{"compound": "amorphous InGaZnO4 (cooled at 3 K/ps)", "system": "O atom (bonded to 2 In and 1 Ga; 3.86 Å from the defect) at interstitial H (charge -1; as a hydroxyl; nearest metals Ga at 2.4 Å, Zn at 2.6 Å, Ga at 2.6 Å, In at 2.7 Å and In at 2.9 Å)", "method": "r2SCAN meta-GGA", "remark": "such values missed their lab check; a learned potential made the glass; metals trap two of the electrons, and in HSE06 such forms are almost never as stable as charge +1; includes a lasting rearrangement of the glass", "C_Q(¹⁷O) [MHz]": 5.35, "EFG asymmetry parameter η": 0.15}